Simulation summary

Cu<sub>2</sub>Bi<sub>2</sub>ZrO<sub>4</sub>SeS [Cmcm] by r²SCAN → mean electron effective mass 0.24 electron masses
Ti<sub>2</sub>GeN [R-3m] by PBEsol+DMFT → calculated band gap 0.00 eV